DFT results

BEEF-vdW gives TlHf2AsTe2 in P-3m1 an energy of formation of -0.7 eV per atom. r2SCAN+rVV10 gives Mo5B2Sb in I4/mcm an energy of formation of -0.1 eV per atom.